Simulation summary

| Crystal | Case | Functional | Remark | Reactive adsorption energy from the gas (negative if exothermic) [eV] |
|---|---|---|---|---|
| trisilylamine adsorbed on bare anatase TiO2(101) | coverage 0.86 per nm², reacted: split into Si3NH8 (on O) and H (on O), 1 Si-H bond opened | rev-vdW-DF2//r2SCAN+rVV10 | not checked against measurements; electrons probably enter the slab's conduction band, so it's sensitive to the cell and method; other products may be lower | -1.31 |
| HBr on the bare ruthenium (0001) surface | coverage 0.99 per nm², reacted: split into Br (on Ru) and H (on Ru), 1 Br-H bond opened | rev-vdW-DF2 | the same calculation in r2SCAN+rVV10 missed its lab check; other products may be lower | -2.68 |
| RuO4 on clean Si(100)-p(2×2) with buckled dimers | coverage 0.85 per nm², reacted: 4 of its O on 1 Si, inserted into a surface bond, and in the surface 1 Si-Si bond opened | rev-vdW-DF2//r2SCAN+rVV10 | the same calculation in r2SCAN+rVV10 missed its lab check | -7.10 |
| GaAs(110) with one OH on each top Ga and one H on each top As, with adsorbed HfCl4 | coverage 0.74 per nm², reacted: split into HfCl3 (on O) and Cl (on Ga), 1 Hf-Cl bond opened | ωB97M-V//r2SCAN+rVV10 | not checked against measurements; the surface is metastable, as it has a lower form; other products may be lower | -2.26 |